Formula & Case & Functional & Remark & Result \\
\hline
densified SiO$_2$ glass & one Cl2 molecule, saddle-point configuration at one amorphous cell's Si9O9 ring bottleneck, nearest atom 1.83 Å from the center in the gas-free matrix, minimum penetrant–matrix distance Cl–O 2.48 Å & r2SCAN+rVV10 & the glass is a bond-switching model; for the intact gas, which may also react with the glass & net Bader charge on the molecule -0.04 e; molecular bond length d 1.981 angstrom; largest shift in position of a host atom 0.69 angstrom; host strain energy 2.10 eV \\
Si$_{27}$C$_{18}$O$_{45}$H$_{54}$ model of porous organosilicate glass (SiCOH) with two methyls for every three silicon atoms & one CO2 molecule, saddle point at a single cell's diffusion bottleneck, whose center is 2.64 Å from the closest atom of the guest-free glass, closest contact d(C–H) = 2.75 Å & r2SCAN+rVV10 & the glass is a bond-switching model; one of the path's saddles is unconfirmed, so the barrier may be too low; a lower path may be missing & net Bader charge on the molecule -0.01 e; greatest distance between bonded atoms of the molecule 1.169 angstrom; largest shift in position of a host atom 0.35 angstrom; host strain energy 0.01 eV \\